Computed values

InGa2N3(100) slab [Cmc2_1], 9.9 Å thick film
functional: DFT-PBEsol
average distance from each atom to its closest neighbor: 1.932 Å
slab thickness d between the centres of the outermost atoms: 8.510 Å
minimum interatomic distance: 1.834 Å

Nb2S2TeSe, atomically thin sheet
functional: DFT-PBEsol
average distance from each atom to its closest neighbor: 2.526 Å
thickness between the outermost atoms: 3.867 Å
a-axis length: 6.780 Å
b-axis length: 11.83 Å
Se–neighbour distance averaged over the 3 closest atoms: 2.586 Å
Te–neighbour distance averaged over the 3 closest atoms: 2.803 Å

zinc-blende AlP(110) slab, 7.7 Å thick film
functional: DFT-PBEsol
average distance from each atom to its closest neighbor: 2.334 Å
slab thickness d between the centres of the outermost atoms: 6.201 Å
minimum interatomic distance: 2.326 Å

NiSi, (100) film, about 8 Å thick, with Al for the outermost Si
functional: DFT-PBE
average distance from each atom to its closest neighbor: 2.304 Å
thickness between the outermost atoms: 6.882 Å
distance from a substituted site to the nearest host atom in the film: 2.358 Å

CoNiCu, thin film exposing the (100) face, ~12 Å slab cut parallel to {0001} of the hexagonal parent structure, with Ir occupying the outermost Co sites
functional: DFT-PBEsol
average distance from each atom to its closest neighbor: 2.425 Å
thickness between the outermost atoms: 10.43 Å
distance from a substituted site to the nearest host atom in the film: 2.476 Å

AuCuSb2(10-10) slab [P-3m1], 7.4 Å thick film
functional: DFT-PBEsol
average distance from each atom to its closest neighbor: 2.623 Å
slab thickness d between the centres of the outermost atoms: 5.866 Å
minimum interatomic distance: 2.578 Å

C54 TiSi2 [Fddd], (100) surface, 3.6 Å film
functional: DFT-PBEsol
average distance from each atom to its closest neighbor: 2.453 Å
slab thickness d between the centres of the outermost atoms: 2.224 Å
minimum interatomic distance: 2.440 Å

alpha-cristobalite SiO2 [P41212], (001) surface, 8.9 Å film
functional: DFT-r2SCAN
average distance from each atom to its closest neighbor: 1.583 Å
slab thickness d between the centres of the outermost atoms: 7.714 Å
minimum interatomic distance: 1.513 Å

SnSi4C3Ge2 [P3m1], (11-20) surface, 5.2 Å film
functional: DFT-PBEsol
average distance from each atom to its closest neighbor: 1.980 Å
slab thickness d between the centres of the outermost atoms: 4.793 Å
minimum interatomic distance: 1.735 Å

MoNiSi, (110) film, about 10 Å thick (on the ordered crystal's own axes), with V for the outermost Mo
functional: DFT-PBE
average distance from each atom to its closest neighbor: 2.369 Å
thickness between the outermost atoms: 7.893 Å
distance from a substituted site to the nearest host atom in the film: 2.409 Å

MnFe3 [C2/m], (010) surface, 4.8 Å film
functional: DFT (LDA)
remark: doubtful
average distance from each atom to its closest neighbor: 2.274 Å
slab thickness d between the centres of the outermost atoms: 3.291 Å
minimum interatomic distance: 2.257 Å

Ga2AlP2Sb, (11-20) film, about 8 Å thick (on the ordered crystal's own axes), with Bi for the outermost Sb
functional: DFT-PBEsol
average distance from each atom to its closest neighbor: 2.392 Å
thickness between the outermost atoms: 7.458 Å
distance from a substituted site to the nearest host atom in the film: 2.674 Å

ScTaGaAl(110) slab [Pmm2], 7.1 Å thick film
functional: DFT-PBEsol
average distance from each atom to its closest neighbor: 2.721 Å
slab thickness d between the centres of the outermost atoms: 5.143 Å
minimum interatomic distance: 2.655 Å

rutile HfO2 [P42/mnm], (001) surface, 8.0 Å film
functional: DFT-PBEsol
average distance from each atom to its closest neighbor: 2.001 Å
slab thickness d between the centres of the outermost atoms: 6.393 Å
minimum interatomic distance: 1.949 Å

Ti2CN [R-3m], (11-20) surface, 4.5 Å film
functional: DFT-PBE
average distance from each atom to its closest neighbor: 2.087 Å
slab thickness d between the centres of the outermost atoms: 3.160 Å
minimum interatomic distance: 2.046 Å

TiSi [Cmmm], (100) surface, 3.6 Å film
functional: DFT-PBE
average distance from each atom to its closest neighbor: 2.666 Å
slab thickness d between the centres of the outermost atoms: 2.001 Å
minimum interatomic distance: 2.666 Å

TiHfCN(11-20) slab [R-3m], 6.3 Å thick film
functional: DFT-PBEsol
average distance from each atom to its closest neighbor: 2.043 Å
slab thickness d between the centres of the outermost atoms: 4.681 Å
minimum interatomic distance: 1.973 Å

TiTa2Si6(001) slab [C222], 6.6 Å thick film
functional: DFT-PBE
average distance from each atom to its closest neighbor: 2.584 Å
slab thickness d between the centres of the outermost atoms: 4.473 Å
minimum interatomic distance: 2.554 Å

HfTa2C3(10-10) slab [P-3m1], 8.3 Å thick film
functional: DFT-PBE
average distance from each atom to its closest neighbor: 2.093 Å
slab thickness d between the centres of the outermost atoms: 7.080 Å
minimum interatomic distance: 1.989 Å

ZnGeO3 ilmenite(11-20) slab, 10.1 Å thick film
functional: DFT-PBE
average distance from each atom to its closest neighbor: 1.893 Å
slab thickness d between the centres of the outermost atoms: 9.780 Å
minimum interatomic distance: 1.774 Å

Sn3SSe5 [Cm], atomically thin sheet, 2L
functional: r2SCAN+D3(BJ)
average distance from each atom to its closest neighbor: 2.665 Å
thickness between the outermost atoms: 9.402 Å
mean interlayer distance: 6.212 Å

GaAlAsSb(11-20) slab [R3m], 8.5 Å thick film
functional: DFT-PBE
average distance from each atom to its closest neighbor: 2.529 Å
slab thickness d between the centres of the outermost atoms: 7.305 Å
minimum interatomic distance: 2.459 Å

MgAgN(010) slab [Pnma], 7.1 Å thick film
functional: DFT-PBEsol
average distance from each atom to its closest neighbor: 2.174 Å
slab thickness d between the centres of the outermost atoms: 5.431 Å
minimum interatomic distance: 2.120 Å

antifluorite Rb2S [Fm-3m], (111) surface, 18.1 Å film
functional: DFT-r2SCAN
average distance from each atom to its closest neighbor: 3.364 Å
slab thickness d between the centres of the outermost atoms: 15.72 Å
minimum interatomic distance: 3.361 Å

Li3LaBi2, thin film exposing the (10-10) face, about 12 Å thick, with indium in place of the outermost lithium
functional: DFT-PBEsol
average distance from each atom to its closest neighbor: 2.917 Å
thickness between the outermost atoms: 11.44 Å
distance from a substituted site to the nearest host atom in the film: 2.999 Å

RhPt(11-20) slab [R-3m], 8.2 Å thick film
functional: DFT-PBEsol
average distance from each atom to its closest neighbor: 2.625 Å
slab thickness d between the centres of the outermost atoms: 6.692 Å
minimum interatomic distance: 2.577 Å

TiTaNbC3 [I4mm], (110) surface, 8.9 Å film
functional: DFT-PBE
average distance from each atom to its closest neighbor: 2.120 Å
slab thickness d between the centres of the outermost atoms: 6.754 Å
minimum interatomic distance: 2.047 Å

FeSb2, (010) film, about 13 Å thick, with P for the outermost Sb
functional: DFT-PBEsol
average distance from each atom to its closest neighbor: 2.384 Å
thickness between the outermost atoms: 10.39 Å
distance from a substituted site to the nearest host atom in the film: 2.128 Å

chalcopyrite BeSiN2(110) slab [I-42d], 5.8 Å thick film
functional: DFT-PBE
average distance from each atom to its closest neighbor: 1.680 Å
slab thickness d between the centres of the outermost atoms: 4.429 Å
minimum interatomic distance: 1.616 Å

MnFePdSi, thin film exposing the (110) face, about 8 Å thick, with cobalt in place of the outermost iron
functional: DFT-PBEsol
average distance from each atom to its closest neighbor: 2.428 Å
thickness between the outermost atoms: 6.530 Å
distance from a substituted site to the nearest host atom in the film: 2.306 Å

RbAgHfTe3 [P21/m], (010) surface, 12.5 Å film
functional: DFT-PBEsol
average distance from each atom to its closest neighbor: 2.873 Å
slab thickness d between the centres of the outermost atoms: 11.87 Å
minimum interatomic distance: 2.676 Å

W2MoSi6 [C222], (001) surface, 13.2 Å film
functional: DFT-PBEsol
average distance from each atom to its closest neighbor: 2.496 Å
slab thickness d between the centres of the outermost atoms: 11.08 Å
minimum interatomic distance: 2.429 Å